Formula	System	Method	Remark	log10 of the equilibrium fractional coverage by the intact molecule at 250 °C, ignoring reactions
amorphous SiO2 with 4.1 OH per nm²	Mo(CO)6 adsorbed on a full inhibitor layer of butyl(dimethylamino)dimethylsilane (bound by SiMe2(nBu)(NMe2) + H* → SiC6H15* + C2H7N; 2.1 per nm²), less one molecule per cell,, 1.45 nm² cell, gas at 10 Pa	transition-state theory on r2SCAN+rVV10	not checked against measurements; one patch of a glass that a learned potential made; the slab has a lower form; with estimated vibrations	-7.7